Pb2IrO6 in Pnnm / HSE06 / maximum absolute site-projected moment within Ir spheres: 0.54 μB
CuVCl4 (copper vanadium chloride) in P2/m / HSE06 / maximum absolute site-projected moment within V spheres: 2.33 μB / maximum absolute site-projected moment within Cu spheres: 0.54 μB / maximum absolute site-projected moment within Cl spheres: 0.12 μB
Ba3PbFe2O9 (barium lead iron oxide) in P-3m1 / HSE06 / maximum absolute site-projected moment within Fe spheres: 3.61 μB
CsRu(SO4)2 in C2/m / HSE06 / maximum absolute site-projected moment within Ru spheres: 0.65 μB
h-lithium manganese borate / HSE06 / maximum absolute site-projected moment within Mn spheres: 4.15 μB
RaLaNiRuO6 in I-4 / HSE06 / maximum absolute site-projected moment within Ni spheres: 1.72 μB / maximum absolute site-projected moment within Ru spheres: 1.62 μB / maximum absolute site-projected moment within O spheres: 0.18 μB
CrUMoO6 in P-31c / HSE06 / maximum absolute site-projected moment within Cr spheres: 2.46 μB / maximum absolute site-projected moment within Mo spheres: 1.74 μB / maximum absolute site-projected moment within U spheres: 0.27 μB
Mn2O(PO4) in Pnnm / HSE06 / maximum absolute site-projected moment within Mn spheres: 4.05 μB
Cs2AgBr2F2 in Cmce / HSE06 / maximum absolute site-projected moment within Ag spheres: 0.46 μB / maximum absolute site-projected moment within Br spheres: 0.12 μB / maximum absolute site-projected moment within F spheres: 0.11 μB
SrNi4O8 (strontium nickel oxide) in R-3m / HSE06 / maximum absolute site-projected moment within Ni spheres: 1.70 μB
TlCaMnCl6 in P-3 / HSE06 / maximum absolute site-projected moment within Mn spheres: 4.39 μB
vanadium(IV) oxide in Pca2_1 / HSE06 / maximum absolute site-projected moment within V spheres: 0.81 μB
AgCuCl4 (silver copper chloride) in C2/c / HSE06 / maximum absolute site-projected moment within Cu spheres: 0.65 μB / maximum absolute site-projected moment within Ag spheres: 0.39 μB / maximum absolute site-projected moment within Cl spheres: 0.20 μB
YbZnN (ytterbium zinc nitride) in P4/nmm / HSE06 / maximum absolute site-projected moment within Yb spheres: 0.98 μB
AgCoScCl6 (silver cobalt scandium chloride) in P-31c / HSE06 / maximum absolute site-projected moment within Co spheres: 2.69 μB
Mn3Fe(PO4)4 in Cm / HSE06 / maximum absolute site-projected moment within Fe spheres: 4.03 μB / maximum absolute site-projected moment within Mn spheres: 3.29 μB